First-principles data

DFT-HSE06 predicts that the Ba-Ag-Au-Bi compound Ba4AgAu2Bi in R3m (R3m chemical order, 75% hetero-pairs) (remark: doubtful: it includes the strain energy of another functional's geometry) has a ΔE vs. R-3m order of 0.955 meV per atom.
AM05 gives the Ti-Ag compound TiAg in Imma (remark: doubtful: it includes the strain energy of another functional's geometry) a ΔE vs. R-3m order of 15.86 meV per atom.
MACE-MPA-0 (machine-learned potential) predicts that ordered ScAs0.5Sb0.5 in R-3m (P2/m chemical order, 50% hetero-pairs) has a ΔE vs. R-3m order of 0.000 meV per atom.
DFT-r2SCAN predicts that La2AsBi in Fd-3m has a ΔE vs. R-3m order of 0.583 meV per atom.
GFN1-xTB (tight binding) predicts that the platinum palladium selenide Pt3PdSe8 in C2/m (remark: doubtful: it includes the strain energy of another functional's geometry) has a ΔE vs. R-3m order of 0.970 meV per atom.
r2SCAN+D3(BJ) gives ordered NiTe0.5Se1.5 in Pm (remark: doubtful: the cells may differ in a second way, such as a distortion that only some of them made, so their differences needn't come from the stated change) a ΔE vs. R-3m order of -32.52 meV per atom.
DFT-HSE06 predicts that the calcium hafnium nitride CaHfN2 in R-3m (P2/m configuration) (remark: doubtful: it includes the strain energy of another functional's geometry) has a ΔE vs. R-3m order of 0.005 meV per atom.
DFT-PBEsol gives InSbTe2 in P4/mmm a ΔE vs. R-3m order of 2.975 meV per atom.
DFT-HSE06 predicts that the cadmium tin selenide CdSn3Se4 in R-3m (R3m chemical order, 25% hetero-pairs) (remark: doubtful: it includes the strain energy of another functional's geometry) has a ΔE vs. R-3m order of -0.010 meV per atom.
OFR2 gives ordered LaAs0.5Sb0.5 in Imma (remark: doubtful: it includes the strain energy of another functional's geometry) a ΔE vs. R-3m order of 14.49 meV per atom.
DFT-r2SCAN gives PbMgSSe in R-3m (R3m order with 12% unlike pairs) a ΔE vs. R-3m order of 4.179 meV per atom.